Calculated properties

Calculations on the reaction 3 Rh(C2H4)2Cp(g) + 4 SiH4(g) → Rh3Si4(s) + 3 CpH(g) + 6 C2H4(g) + 13/2 H2(g) with CCSD(T) with measured sublimation enthalpies and rev-vdW-DF2's formation energy of the solid yield an enthalpy change of the reaction at 298 K of -5.43 eV. With RPBE ΔSCF on r²SCAN+rVV10 geometries, we obtain for a surface Ru atom (bonded to 9 Ru, and to Cl of the adsorbate; level with the adsorbate-free surface's top heavy atom; one of 6 alike) beside the adsorbed product of the step MoO2Cl* → MoO2* + Cl* (earlier: MoO2Cl2 dissociates at its bond to Cl) on adsorbate-free Ru (0001) facet (coverage 0.99 per nm²) (remark: its lab check passed, but had no case like this; the product may have lower forms) a Ru 3d5/2 core-level binding energy (CLBE, Fermi-level reference, aligned to one measured peak) of 279.76 eV and a ruthenium 3d5/2 core-electron binding energy shift (ΔCEBE) from the same level in the substrate of -0.24 eV. Calculations on a Ga atom (neighbours O at 1.78, 1.85 and 1.87 Å; H at 1.63 Å; nearest metal Zn at 2.87 Å; 1.63 Å from the defect) at an O vacancy holding one H (charge +1; as H on metal; the missing O was bonded to 2 In, 1 Ga and 1 Zn; nearest metals Ga at 1.7 Å, In at 2.4 Å, Zn at 2.6 Å, In at 2.8 Å and Zn at 3.2 Å) in a-InGaZnO<sub>4</sub> with r²SCAN (remark: such values missed their lab check; a learned potential made the glass) yield a ⁷¹Ga quadrupole coupling constant (C_Q) of 10.9 MHz and a η (EFG) of 0.62. Calculations on one triplet O2 molecule in amorphous Si4O5N2 (at one cell's lowest site, centred 3.04 Å from the nearest atom of the undisturbed glass, closest contact O to O 3.00 Å) with r²SCAN on r²SCAN+rVV10 geometries (remark: not checked against measurements; a learned potential made the glass; the search can miss sites where the gas takes an electron or reacts) yield an incorporation energy relative to the isolated gas species (negative if bound) of -0.09 eV. Calculations on bond scission in (CH₃)₂NNH₂* to give N(CH₃)₂* and NH₂* on a β-Mo₂N(001) slab terminated by Mo and N atoms with RPBE//rev-vdW-DF2 yield an activation barrier relative to the adsorbed reactant of 0.20 eV and a transition-state energy relative to the gas-phase reactant of -0.33 eV. Calculations on SiH<sub>4</sub> adsorbed on hydroxylated tetragonal SrTiO<sub>3</sub>(001), SrO-terminated, with 3.3 OH bridging two Sr and 3.3 lattice OH per nm² (coverage 0.83 per nm², intact) with HSE06-D3//r²SCAN+rVV10 (remark: not checked against measurements; the real surface's reconstruction is left out; the surface is metastable, as it has a lower form) yield an adsorption energy E<sub>ads</sub> (negative = exothermic) of -1.40 eV. Calculations on a Hf atom (bonded to 4 Cl, and to 3 O of the surface) of intact adsorbed HfCl4 on (0001)-oriented α-Al<sub>2</sub>O<sub>3</sub> with its surface hydroxylated to 15.3 bridging OH per nm² (coverage 0.73 per nm²) with HSE06 ΔSCF on r²SCAN+rVV10 geometries (remark: not checked against measurements; less sure for a transition metal in a compound) yield a XPS chemical shift of Hf 4f7/2 vs. Hf bonded to 4 Cl in HfCl<sub>4</sub>(g) of -2.94 eV. With r²SCAN, we obtain for a-InGaZnO (In:Ga:Zn = 2:2:1) with one O atom replaced by N (mean over sites) (remark: a learned potential made the glass; not checked against measurements, and a related check on crystals missed) a (+/−) CTL above the VBM of 0.70 eV. Calculations on hydrogen interstitial defect in amorphous In-Ga-Zn oxide of metal composition In:Ga:Zn = 2:1:3 (162-atom sample no. 7) with HISS + transition-state theory with r²SCAN prefactors (remark: a learned potential made the glass; the activation energy is too high, to judge by measurements; the highest saddle's energy is only estimated) yield a log₁₀ D<sub>q</sub> (cm² s⁻¹), q = +1, at 100 °C of -18.8, a log₁₀ D<sub>q</sub> (cm² s⁻¹), q = +1, at 200 °C of -15.2, a log₁₀ D<sub>q</sub> (cm² s⁻¹), q = +1, at 300 °C of -12.8 and a log₁₀ D<sub>q</sub> (cm² s⁻¹), q = +1, at 400 °C of -11.1. With one-shot HSE06 on r²SCAN+rVV10 orbitals and geometries, we obtain for a free-standing (100) film of 8 cation layers cut from rock salt (Fm-3m) MgO (2×2 cell, with 1 × (O replaced by 2 F) on each face per 35 Å² cell) (remark: this method missed its lab check; the k-mesh can miss a band edge) an ionization energy from the bulk VBM averaged over both surfaces of 7.81 eV. Calculations on 4H-Ag (P63/mmc) with PBEsol (remark: not checked against measurements) yield a ρλ along the a axis at constant λ of 8.40 ×10⁻¹⁶ Ω m², a c-axis ρ₀λ figure of merit in the constant-mean-free-path approximation of 8.72 ×10⁻¹⁶ Ω m² and a direction-averaged ρ₀λ product (constant mean free path approximation) of 8.50 ×10⁻¹⁶ Ω m². Calculations on a single Cd atom on freestanding graphene containing a 21.8° tilt grain boundary composed of 5-7 rings (where it lands) with r²SCAN+rVV10 yield a net Bader charge of Cd of 0.03 e, an atomic moment of cadmium by Hirshfeld analysis of 0.00 Bohr magnetons, a N↑ − N↓ of 0 Bohr magnetons and a d<sub>min</sub>(Cd–C) of 3.41 angstrom.